Simulation summary

[r2SCAN+rVV10] Na7Sb6S13 [R-3, No. 148], element: Sb: range of ¹²¹Sb isomer shifts across sites = 0.00 mm/s, nuclear quadrupole coupling constant (NQCC) of ¹²¹Sb = 4.89 mm/s